Simulation summary

β-Si3N4(0001) surface with 6.0 OH/nm² and 6.0 NH/nm², recoil ejection of H from the surface, PKA: H with 1 H–N bond to the surface, depth from topmost atom: 0.69 Å, E_PKA = 5.403 eV, direction: outward normal, cell: 1.50 nm², temperature: 0 K, one trajectory
functional: r2SCAN molecular dynamics
rise of the H (at 38.53 fs): 3.54 Å

Si0.5Ge0.5(100) with each dimer's Si capped by OH and its Ge by H, in an anti-aligned (alternating-side) pattern along the row, recoil ejection of H from the surface, PKA: H with 1 H–Ge bond to the surface, depth from topmost atom: 0.64 Å, E_PKA = 3.315 eV, direction: outward normal, cell: 1.22 nm², temperature: 0 K, one trajectory
functional: r2SCAN molecular dynamics
rise of the H (at 2.26 fs): 0.53 Å
rise of the H (at 5.22 fs): 1.05 Å
rise of the H (at 9.55 fs): 1.56 Å
rise of the H (at 15.58 fs): 2.05 Å